{"formula": "NbCuF6", "sg": "#149", "xc": "r2SCAN", "mean atomic volume [Å3/atom]": 13.3}